DFT results

We ran r2SCAN+rVV10 on Pd₂AuBi in Pmma and found that its compression modulus is 139 GPa.
We ran DFT-r2SCAN on YNiAl₂ in Cmcm and found that its compression modulus is 97 GPa.
When HfTi6Mn2 in C2/m is calculated with DFT-r2SCAN, the compression modulus is 135 GPa.
When Ti₄CO in I4₁md is calculated with DFT-r2SCAN, the compression modulus is 196 GPa.
We ran r2SCAN+rVV10 on Ga₃Ir(NO₂)₄(NO₃)₁₆ in P1 and found that its compression modulus is 19 GPa.
When Mn₂ScO₆ in P3̄1m is calculated with DFT-r2SCAN, the compression modulus is 192 GPa.
When In2Se5 in C2/m is calculated with r2SCAN+rVV10, the compression modulus is 23 GPa.
We ran DFT-r2SCAN on SrCrHO2 in P4/mmm and found that its compression modulus is 144 GPa.
We ran DFT-r2SCAN on La2SnO in P4/nmm and found that its compression modulus is 68 GPa.
When La₂SnSb in R3̄m is calculated with DFT-r2SCAN, the compression modulus is 50 GPa.
We ran DFT-r2SCAN on ordered MgGe₀.₅Si₀.₅N₂ in Pc and found that its compression modulus is 174 GPa.
We ran DFT-r2SCAN on Ba₂Ca₄Co₆I₃ in P6̄m2 and found that its compression modulus is 44 GPa.
We ran DFT-r2SCAN on SrCu₂S₂ in I4₁/amd and found that its compression modulus is 46 GPa.
When La₂Pt₃ZnSi₄ in P4̄m2 is calculated with DFT-r2SCAN, the compression modulus is 139 GPa.
We ran DFT-r2SCAN on ordered Hf₀.₅Ti₁.₅As in I4mm and found that its compression modulus is 148 GPa.
When Nb₁₄S₅ in Pnma is calculated with r2SCAN+rVV10, the compression modulus is 201 GPa.
When Mg₄HfTa₇N₁₂ in P3̄1m is calculated with DFT-r2SCAN, the compression modulus is 287 GPa.
We ran DFT-r2SCAN on La₆Sn₃N₂ in I4/mmm and found that its compression modulus is 57 GPa.
When TaMoB in Cmcm is calculated with DFT-r2SCAN, the compression modulus is 288 GPa.
When HfPd in Pm-3m is calculated with DFT (LDA), the compression modulus is 179 GPa.
When AuGa in Pnma is calculated with DFT-r2SCAN, the compression modulus is 100 GPa.
When W24Mo7Sn in Fm-3m is calculated with DFT-PBEsol, the compression modulus is 307 GPa.
We ran DFT-r2SCAN on Ni₂Si₃ in Pnma and found that its compression modulus is 142 GPa.
When rock salt SnAs is calculated with DFT-r2SCAN, the compression modulus is 72 GPa.